First-principles data

When LiCa3MgB3N6 (space group R-3m) is calculated with PET-OMat-S (machine-learned potential) (remark: doubtful: the cell and its end members may not have kept one structure), the LiCa4B3N6–LiMg4B3N6 mixing energy (Im-3m endmembers as reference) is -0.896 meV per atom.